## silver tin selenide Ag₂SnSe₃ (space group Fdd2), (0 1 0) surface, 12.8 Å thick film
MS0 results
remark: doubtful: it includes the strain energy of another functional's geometry
γ_surf: 0.28 J m-2

## (0001)-oriented intermetallic Ta₂Nb₅ surface (space group R3̄m), 19.9 Å thick film
r2SCAN+SOC results
N(E) within ~0.2 eV of EF: 1.236 states/eV per atom

## Cl₂HfS₂, Cl-site Te in a sheet, 1-in-12 replacement
GGA-PBEsol results
ionization potential (IP): 5.78 eV

## (0001)-oriented intermetallic Co₂PtNi₃ surface (space group R3̄m), 6.2 Å thick film
HSE results
remark: doubtful
workfunction: 4.39 eV

## Mg3Cu2Zn2P4 (space group P-3m1), Au substituting for Zn, 1 in 8
r²SCAN results
a-axis lattice constant: 3.908 angstrom
unit cell dimension c: 13.53 angstrom
mean dopant–neighbour distance over the 7 closest atoms: 2.617 angstrom
change in average atomic volume: -0.050 %

## CaYSe2F (space group P4/nmm)
r2SCAN+D3(BJ)-ATM results
volume per atom: 22.5 Å³ per atom

## GdMnO3 (space group Pnma), (001) surface, 10.6 Å film
GGA-PBEsol results
remark: not the ground state
magnetic moment per atom: 2.19 Bohr magnetons per atom

## (112̄0)-oriented ordered Cd₀.₈Zn₀.₂S₀.₈Se₀.₂ surface (space group R3m), 8.2 Å thick film
r2SCAN+D4 results
γ_surf: 0.53 J m-2

## (1 0 0)-oriented OSiZr₃ surface (space group Cmcm), 5.2 Å thick film
r²SCAN results
workfunction: 3.27 eV

## Y3GeC (space group Cmcm), (100) surface, 7.4 Å film
HSE results
theoretical energy gap: 0.00 eV

## titanium iron antimonide Ti₂Fe₃Sb₂ (space group R3m), (112̄0) surface, 8.3 Å thick film
HSE results
electron affinity (EA): 3.79 eV

## intermetallic VFePt₂ (space group P4/mmm), neutral vanadium antisite on the Fe site, 32-atom supercell, elemental reference states
PET-OMat-S (machine-learned potential) results
energy of formation: -0.36 eV